Computed values

α-Ga4GeO8, under an applied pressure of 3 GPa
functional: DFT (PBE)
effective mass of electrons: 0.26 m_e

monoclinic YScAlInN4 in Cm, monoclinic, -1.2% axial strain in the [001] direction
functional: rSCAN
effective mass of electrons: 0.45 m_e

orthorhombic PbCdTe2 in Pmn2_1, orthorhombic
functional: GLLB-SC
effective mass of electrons: 0.46 m_e

AlPSe4 in I222
functional: DFT (PBEsol)
effective mass of electrons: 0.71 m_e

Ca4PdO6 in R-3c
functional: LAK
effective mass of electrons: 1.75 m_e

rhombohedral ScIn3O6 in R3, rhombohedral, +1% axial strain in the [11-20] direction
functional: DFT (PBEsol)
effective mass of electrons: 0.27 m_e

M'-yttrium orthotantalate, under an applied pressure of 15 GPa
functional: DFT (PBE)
effective mass of electrons: 1.72 m_e

monoclinic MgCd4ZnTe6 in Cm, monoclinic, biaxially strained by +1% in the (001) plane
functional: DFT-LDA
effective mass of electrons: 0.07 m_e